Simulation summary

PBEsol predicts that HfZrGe$_{2}$O$_{8}$ [I$\bar{4}$] has a density of 7.293 g/cm³, a mean distance to the nearest neighbour of 1.838 Å, a lattice constant a of 4.855 Å, a lattice constant c of 10.49 Å and a mean distance from Ge to its 4 nearest neighbours of 1.780 Å.

PBEsol gives Al$_{3}$InP$_{2}$As$_{2}$ [Fmm2] a density of 3.715 g/cm³, a mean distance to the nearest neighbour of 2.418 Å, a lattice constant a of 8.010 Å, a lattice constant b of 8.032 Å, a lattice constant c of 11.33 Å and a mean distance from In to its 4 nearest neighbours of 2.576 Å.

LDA predicts that CsRb$_{3}$WSeO$_{6}$ [P3] has a density of 4.698 g/cm³, a mean distance to the nearest neighbour of 2.109 Å, a lattice constant a of 6.390 Å, a lattice constant c of 7.479 Å, a mean distance from Cs to its 6 nearest neighbours of 2.910 Å and a mean distance from Rb to its 6 nearest neighbours of 2.992 Å.

PBEsol predicts that WPdSi [P-62m] has a density of 12.45 g/cm³, a mean distance to the nearest neighbour of 2.422 Å, a lattice constant a of 6.163 Å, a lattice constant c of 3.872 Å and a mean distance from Si to its 3 nearest neighbours of 2.385 Å.

PBE gives Hf$_{2}$SnSiO$_{8}$ [P$\bar{1}$] a density of 8.271 g/cm³, a mean distance to the nearest neighbour of 1.909 Å, a lattice constant a of 5.007 Å, a lattice constant b of 5.020 Å, a lattice constant c of 5.069 Å and a mean distance from Sn to its 6 nearest neighbours of 2.093 Å.

PBEsol gives Hf$_{2}$TaNbB$_{8}$ [Pmmm] a density of 10.58 g/cm³, a mean distance to the nearest neighbour of 2.015 Å, a lattice constant a of 3.106 Å, a lattice constant b of 5.387 Å, a lattice constant c of 6.729 Å and a mean distance from Hf to its 12 nearest neighbours of 2.483 Å.

r2SCAN predicts that Ga$_{5}$AlSb$_{4}$As$_{2}$ [C2] has a density of 5.239 g/cm³, a mean distance to the nearest neighbour of 2.536 Å, a lattice constant a of 17.91 Å, a lattice constant b of 5.991 Å, a lattice constant c of 5.983 Å and a β of the conventional cell of 90.03 °.

r2SCAN gives AlIn$_{3}$N$_{4}$ [P6$_{3}$mc] a density of 6.276 g/cm³, a mean distance to the nearest neighbour of 1.987 Å, a lattice constant a of 6.855 Å, a lattice constant c of 5.558 Å, a mean distance from In to its 4 nearest neighbours of 2.163 Å and a mean distance from Al to its 4 nearest neighbours of 1.905 Å.

r2SCAN gives MgZnCdO3 [Cm] a density of 5.236 g/cm³, a mean distance to the nearest neighbour of 2.005 Å, a lattice constant a of 12.36 Å, a lattice constant b of 3.347 Å, a lattice constant c of 7.895 Å and a β of the conventional cell of 103.7 °.

PBE predicts that Nb4TaC3N2 [Amm2] has a density of 9.087 g/cm³, a mean distance to the nearest neighbour of 2.243 Å, a lattice constant a of 2.865 Å, a lattice constant b of 15.07 Å, a lattice constant c of 5.220 Å and a mean distance from N to its 6 nearest neighbours of 2.256 Å.

PBE gives AlScO$_{3}$ [C2/m] a density of 3.733 g/cm³, a mean distance to the nearest neighbour of 1.928 Å, a lattice constant a of 11.04 Å, a lattice constant b of 3.023 Å, a lattice constant c of 6.636 Å and a β of the conventional cell of 105.4 °. In experiments on AlScO3 (perovskite, Pnma), the density is 4.28 g/cm³.

PBE predicts that La$_{3}$YAl$_{4}$O$_{12}$ [Im$\bar{3}$m] has a density of 6.158 g/cm³, a mean distance to the nearest neighbour of 2.049 Å, a lattice constant a of 7.574 Å, a mean distance from La to its 12 nearest neighbours of 2.686 Å and a mean distance from Y to its 12 nearest neighbours of 2.654 Å.

PBEsol gives Sc$_{6}$YGa$_{3}$N$_{10}$ [Amm2] a density of 5.312 g/cm³, a mean distance to the nearest neighbour of 2.155 Å, a lattice constant a of 4.486 Å, a lattice constant b of 4.488 Å, a lattice constant c of 21.98 Å and a mean distance from Ga to its 6 nearest neighbours of 2.208 Å.

r2SCAN predicts that Pt$_{6}$SiGe$_{2}$ [P$\bar{6}$] has a density of 16.29 g/cm³, a mean distance to the nearest neighbour of 2.466 Å, a lattice constant a of 6.643 Å, a lattice constant c of 3.586 Å, a mean distance from Si to its 3 nearest neighbours of 2.391 Å and a mean distance from Ge to its 3 nearest neighbours of 2.483 Å.

PBEsol gives CrWMo$_{2}$O$_{12}$ [P1] a density of 4.839 g/cm³, a mean distance to the nearest neighbour of 1.742 Å, a lattice constant a of 3.928 Å, a lattice constant b of 7.255 Å, a lattice constant c of 7.463 Å and a mean distance from W to its 6 nearest neighbours of 1.937 Å.

PBE+D3(BJ) gives NbMo$_{3}$S$_{3}$Se$_{2}$Te$_{3}$ [Pm] a density of 6.783 g/cm³, a mean distance to the nearest neighbour of 2.513 Å, a lattice constant a of 5.782 Å, a lattice constant b of 3.272 Å, a lattice constant c of 13.19 Å and a β of the conventional cell of 93.13 °.

PBEsol predicts that Hg$_{2}$Al$_{3}$InSe$_{8}$ [C2] has a density of 5.615 g/cm³, a mean distance to the nearest neighbour of 2.458 Å, a lattice constant a of 8.109 Å, a lattice constant b of 11.04 Å, a lattice constant c of 8.113 Å and a β of the conventional cell of 90.00 °.

LDA gives InGa$_{3}$SbP$_{3}$ [R3m] a density of 4.907 g/cm³, a mean distance to the nearest neighbour of 2.418 Å, a lattice constant a of 8.033 Å, a lattice constant c of 9.786 Å, a mean distance from In to its 4 nearest neighbours of 2.555 Å and a mean distance from Ga to its 4 nearest neighbours of 2.427 Å.

PBEsol gives LiCu3 [Pm-3m] a density of 7.166 g/cm³, a mean distance to the nearest neighbour of 2.530 Å, a lattice constant a of 3.577 Å, a mean distance from Li to its 12 nearest neighbours of 2.530 Å and a mean distance from Cu to its 12 nearest neighbours of 2.530 Å.

PBEsol predicts that Pb$_{4}$Sn$_{4}$S$_{4}$Te$_{3}$Se [R3m] has a density of 7.121 g/cm³, a mean distance to the nearest neighbour of 2.928 Å, a lattice constant a of 8.545 Å, a lattice constant c of 20.95 Å, a mean distance from Se to its 6 nearest neighbours of 3.074 Å and a mean distance from Te to its 6 nearest neighbours of 3.136 Å.

r2SCAN gives Nb2WTaMo [Amm2] a density of 12.63 g/cm³, a mean distance to the nearest neighbour of 2.762 Å, a lattice constant a of 3.228 Å, a lattice constant b of 4.549 Å, a lattice constant c of 23.15 Å and a mean distance from Mo to its 8 nearest neighbours of 2.777 Å.

PBE predicts that Mg$_{6}$SeS$_{2}$Te$_{3}$ [P$\bar{6}$2m] has a density of 4.083 g/cm³, a mean distance to the nearest neighbour of 2.778 Å, a lattice constant a of 6.894 Å, a lattice constant c of 6.638 Å, a mean distance from S to its 6 nearest neighbours of 2.739 Å and a mean distance from Se to its 6 nearest neighbours of 2.829 Å.

PBE+D3(BJ) gives Ti$_{4}$S$_{4}$Te$_{3}$Se [P3m1] a density of 5.093 g/cm³, a mean distance to the nearest neighbour of 2.501 Å, a lattice constant a of 6.959 Å, a lattice constant c of 6.074 Å, a mean distance from Se to its 3 nearest neighbours of 2.562 Å and a mean distance from Te to its 3 nearest neighbours of 2.779 Å.

PBE gives Sr2ZrTiO6 [P4/mmm] a density of 5.099 g/cm³, a mean distance to the nearest neighbour of 2.164 Å, a lattice constant a of 5.721 Å, a lattice constant c of 4.082 Å and a mean distance from Sr to its 12 nearest neighbours of 2.870 Å.

r2SCAN predicts that Ta$_{4}$NbVN$_{6}$ [P3] has a density of 11.88 g/cm³, a mean distance to the nearest neighbour of 2.071 Å, a lattice constant a of 5.174 Å, a lattice constant c of 5.737 Å, a mean distance from Ta to its 3 nearest neighbours of 2.116 Å and a mean distance from Nb to its 3 nearest neighbours of 2.045 Å.

PBE predicts that Ti$_{2}$CoNiSi$_{2}$ [P2$_{1}$/m] has a density of 5.681 g/cm³, a mean distance to the nearest neighbour of 2.391 Å, a lattice constant a of 6.142 Å, a lattice constant b of 3.676 Å, a lattice constant c of 6.979 Å and a β of the conventional cell of 90.67 °.

PBE gives Na$_{2}$Li$_{2}$Se$_{3}$S [P3m1] a density of 3.072 g/cm³, a mean distance to the nearest neighbour of 2.635 Å, a lattice constant a of 4.433 Å, a lattice constant c of 10.45 Å, a mean distance from S to its nearest neighbour of 2.307 Å and a mean distance from Se to its nearest neighbour of 2.432 Å.

r2SCAN gives Mg$_{3}$Zn$_{3}$S$_{2}$Se$_{3}$Te [Pm] a density of 3.982 g/cm³, a mean distance to the nearest neighbour of 2.444 Å, a lattice constant a of 7.102 Å, a lattice constant b of 4.087 Å, a lattice constant c of 10.02 Å and a β of the conventional cell of 90.32 °.

PBEsol gives Y$_{3}$ScGaInN$_{6}$ [Cm] a density of 6.341 g/cm³, a mean distance to the nearest neighbour of 2.273 Å, a lattice constant a of 16.81 Å, a lattice constant b of 3.323 Å, a lattice constant c of 5.782 Å and a β of the conventional cell of 109.8 °.

PBEsol gives YIn$_{2}$AlN$_{4}$ [Cm] a density of 6.978 g/cm³, a mean distance to the nearest neighbour of 2.256 Å and a mean distance from In to its 6 nearest neighbours of 2.320 Å.

PBE gives Ti$_{4}$Ni$_{4}$SiGe$_{3}$ [Pm] a density of 6.721 g/cm³, a mean distance to the nearest neighbour of 2.437 Å, a lattice constant a of 6.241 Å, a lattice constant b of 3.729 Å, a lattice constant c of 7.137 Å and a β of the conventional cell of 90.27 °.

PBE predicts that Ba2SrCdFe2O6 [C2/m] has a density of 5.983 g/cm³, a mean distance to the nearest neighbour of 2.158 Å, a lattice constant a of 9.423 Å, a lattice constant b of 5.834 Å, a lattice constant c of 6.940 Å and a β of the conventional cell of 96.94 °.